SbTeSe4 (P2/m) by r²SCAN+D4 => volume 27.2 Å³/atom